Calculated properties

We ran r2SCAN meta-GGA on orthorhombic CdBeSe2 in Pna21, #33 (remark: signs depend on the cell's orientation) and found that its electronic contribution to the Pockels coefficient r33 is 2.07 pm/V, its electronic contribution to the Pockels coefficient r23 is -1.01 pm/V, its electronic contribution to the Pockels coefficient r42 is -1.02 pm/V, its electronic contribution to the Pockels coefficient r51 is -0.60 pm/V and its electronic contribution to the Pockels coefficient r13 is -0.63 pm/V.

We ran r2SCAN meta-GGA on tetragonal Zr2Pt2AlSb in I-42d, #122 (remark: signs depend on the cell's orientation) and found that its second-order non-linear optical coefficient d14 is 42.4 pm/V.

When orthorhombic Ba5(BO3)3Cl in C2221, #20 is calculated with r2SCAN meta-GGA, the C44 is 21.8 GPa, the C55 is 24.6 GPa and the C66 is 18.1 GPa.

We ran r2SCAN meta-GGA on α-lithium nitridovanadate and found that its Fröhlich effective mass for holes is 1.4 m₀ and its m_e* (Fröhlich model) is 2.0 m₀.